DFT results

DFT (LDA) run on rhombohedral cadmium carbodiimide in R-3m, (11-20) face, 8.8 Å film finished: ionization energy = 5.32 eV
DFT (LDA) run on monoclinic HgGeSe in P21/m, (010) face, 4.0 Å film finished: ionization energy = 5.11 eV